## Ti4MoCo3 [P4/mmm], Zr at the Ti position (Zr_Ti) (next to 4 Co, 4 Mo and 6 Ti), site fraction 1/16
DFT-HSE06 results
substitution energy: 0.7 eV

## Co [P6/mmm], (0001) surface, 5.6 Å film
HISS results
remark: doubtful: the cells may be in different spin or electronic states, so their differences needn't come from the stated change
work function: 4.2 eV
experimental value: Co (P63/mmc): work function = 5.2 eV (single crystal, (0001) face, angle-resolved photoemission)

## Sn8Ge2S9Se [P1], neutral Sn on the S site (Sn_S) (site 5 of 9), cell size N_atoms = 40
DFT-PBEsol results
mean outward shift of the defect site's first shell of neighbours: 0.062 Å
largest shift of a host atom: 0.249 Å

## ScAg2GaS4 [I-4], neutral native Ag interstitial (Ag_i), 32-atom supercell, referenced to the pure elements
optPBE-vdW results
remark: doubtful: it includes the strain energy of another functional's geometry
defect formation energy: 2.3 eV

## HfZrNi2GaSb [Fdd2]
optB88-vdW results
remark: doubtful: it includes the strain energy of another functional's geometry
energy of mixing from Zr2Ni2GaSb and Hf2Ni2GaSb in the I-42d structure: 0.015 meV/atom

## RhSbO4 [P2_1/c]
SevenNet-l3i5 (machine-learned potential) results
lowest optical phonon at the zone centre (negative if imaginary): 87.52 cm⁻¹

## Ba2SrCaO4 [P2/m]
DFT-r2SCAN results
lattice constant a: 6.422 Å
lattice constant b: 3.712 Å
lattice constant c: 6.491 Å

## IrF3 [R-3c], (10-10) surface, 4.3 Å film
HSEsol results
remark: doubtful
work function: 8.0 eV

## Fe5Co4Ge (100) [C2/m], 5.7 Å thick film
DFT-r2SCAN results
work function: 4.3 eV

## Hf2PdCu2 [P4/mbm], (100) surface, 10.2 Å film
vdW-DF-C09 results
work function: 3.5 eV

## YNiP [P6_3/mmc], Co at the Ni position (Co_Ni), site fraction 1/12
MACE-MPA-0 (machine-learned potential) results
substitution energy: 0.5 eV

## Zr2MoRh [P4/mmm], neutral Zr on the Rh site (Zr_Rh), cell size N_atoms = 32
DFT-r2SCAN results
density of states within about 0.4 eV of the Fermi level: 0.791 states/eV per atom

## RuCuZn2 [C2/m], neutral Ru monovacancy (V_Ru), 36-atom supercell, referenced to the pure elements
BEEF-vdW results
remark: doubtful: it includes the strain energy of another functional's geometry
defect formation energy: 0.8 eV

## Zr3Mn2Zn (110) [P4/mmm], 6.8 Å thick film
WC results
work function: 3.7 eV

## Y3CuAl3Ge2 [P31m], neutral Y monovacancy (V_Y), cell size N_atoms = 27
DFT-HSE06 results
density of states within about 0.4 eV of the Fermi level: 0.344 states/eV per atom

## K2FeC4O4 [Fddd], neutral K monovacancy (V_K), cell size N_atoms = 44
DFT-r2SCAN results
net spin moment of the cell: 1 μB
largest spin moment on one atom: 0.473 μB

## BaNiCu2 [R3m], (11-20) surface, 6.3 Å film
DFT-r2SCAN results
surface energy: 1.0 J/m²

## PdAuSb2 (10-10) [P-3m1], 7.4 Å thick film
DFT-HSE06 results
computed band gap: 0.0 eV

## Cs6Fe2O5 [Cm]
DFT (LDA) results
largest spin moment on one atom: 3.074 μB

## In2AlSb3 (100) [Pmmn], 10.0 Å thick film
DFT-HSE06 results
work function: 4.2 eV

## Co2Cu5 (11-20) [R-3m], 6.2 Å thick film
DFT (LDA) results
density of states within about 0.2 eV of the Fermi level: 0.654 states/eV per atom
spin polarisation near the Fermi level: -47.04 %
largest spin moment on one atom: 1.794 μB

## In2Ga3AsSb4 [Imm2], (100) surface, 8.7 Å film
HSE03 results
ionization potential: 4.8 eV

## cooperite (platinum monosulfide), vanadium at the Pt position, site fraction 1/16
DFT-PBEsol results
substitution energy: 0.5 eV

## Zr2TaSe6 [R-3]
rev-vdW-DF2 results
volume: 24 Å³ per atom